Simulation summary

SrSi2 (P4132), +2.25% biaxial strain in the (001) plane, other dimensions held by DFT (PBEsol) => lowest optical phonon at the zone centre (negative if imaginary) 57.17 cm⁻¹
rhombohedral Pb4SSeTe2 (R3m, #160), +2% biaxial strain in the (0001) plane by GFN1-xTB (tight binding) => volume 27.4 Å³ per atom
orthorhombic PbSSeSn (Pmm2, #25), +3% shear strain between [010] and [100] by DFT (PBEsol) (remark: without LO-TO splitting) => highest zone-center phonon 139 cm⁻¹
rhombohedral CoO8SrV3 (R-3m, #166) by r2SCAN meta-GGA => magnetic moment 0.00 μB per atom
monoclinic HfPtSe4 (P2/m, #10) by r2SCAN+D3(BJ) => lattice constant a 6.066 Å, lattice constant b 3.736 Å, lattice constant c 6.186 Å, density 8.170 g/cm³, mean distance to the nearest neighbour 2.564 Å, β of the conventional cell 91.56 °
hexagonal ordered W0.25Mo0.75N (P-6m2, #187) by PET-OMAD-S (machine-learned potential) (remark: without LO-TO splitting) => highest zone-center phonon 639 cm⁻¹
rhombohedral C5Ti4W (R-3m, #166) by DFT (PBE) => density 7.068 g/cm³, mean distance to the nearest neighbour 2.163 Å, lattice constant a 3.065 Å, lattice constant c 37.73 Å, mean distance from the W site to its 6 nearest neighbours 2.174 Å
rhombohedral ordered In1.5Ga0.5O3 (R3, #146), +2.4% biaxial strain in the (0001) plane, other dimensions held by r2SCAN+D3(BJ) => energy relative to the unstrained cell 19.99 meV/atom, mean in-plane stress, positive in tension 10.65 GPa
rhombohedral GeS (R3m, #160) by DFT (PBE) (remark: doubtful) => lattice constant c 9.943 Å
monoclinic MoS6Te2W3 (Pm, #6) by r2SCAN+D3(BJ) => hole mass (harmonic mean over directions) 0.860 m_e
GeSn3Si2N8 (C2), +0.75% biaxial strain in the (001) plane by DFT (PBEsol) => volume 12.4 Å³ per atom
trigonal BLiSe2 (P3m1, #156), +3% biaxial strain in the (0001) plane by r2SCAN0 => calculated band gap 1.43 eV
hexagonal GeN2Zn (P-6m2, #187), on the lattice of ZnSiN2 by optB86b-vdW => density of states at the Fermi level 0.305 states/eV per atom
3R-MoS2, +3.6% uniaxial strain along [11-20], other dimensions held by PET-OMat-S+D3(BJ) (machine-learned potential) => lowest optical phonon at the zone centre (negative if imaginary) 276.1 cm⁻¹
tetragonal ordered Zr0.5Ti0.5Se2 (P-4m2, #115), at 0.5 GPa by DFT (PBEsol) => change in volume -0.588 %
rhombohedral Al2As2CoFe (R-3m, #166), +2% biaxial strain in the (11-20) plane, other dimensions held by MACE-MPA-0 (machine-learned potential) => energy relative to the unstrained cell 6.091 meV/atom, mean in-plane stress, positive in tension 3.005 GPa
hexagonal BaNa2O4Sn (P-6m2, #187), on the lattice of Na2PbSnO4 by DFT (PBEsol) => density of states within about 0.2 eV of the Fermi level 0.116 states/eV per atom
hexagonal AgNPb (P63mc, #186), on the lattice of AgSnN by DFT (PBE) (remark: doubtful) => density of states within about 0.2 eV of the Fermi level 0.070 states/eV per atom
TiSiC2 (R3m), -1.6% uniaxial strain along [0001] by r2SCAN+D3(BJ)-ATM (remark: without LO-TO splitting) => highest zone-center phonon 793 cm⁻¹
hexagonal C2HfSi (P63mc, #186) by r2SCAN meta-GGA => lowest optical phonon at the zone centre (negative if imaginary) 51.17 cm⁻¹
orthorhombic Hf2O8VZr (Cmmm, #65), -2.4% biaxial strain in the (001) plane by PBEsol+U => largest spin moment on one atom 0.977 μB
rhombohedral MgPbSSe (R3m, #160), -2.4% biaxial strain in the (11-20) plane by DFT (PBEsol) => electron effective mass 0.26 electron masses
CuInSe2 (Pmm2) by DFT (PBE) => density 5.490 g/cm³, mean distance to the nearest neighbour 2.501 Å; vs experiment: CuInSe2 (I-42d): density = 5.75 g/cm³
cubic GePb (F-43m, #216), +1.5% biaxial strain in the (110) plane by DFT (PBE) => density 6.849 g/cm³, mean distance to the nearest neighbour 2.796 Å, shortest distance from Pb to its first shell of neighbours 2.796 Å, longest distance from Pb to its first shell of neighbours 2.812 Å, strain normal to the (110) plane -0.873 %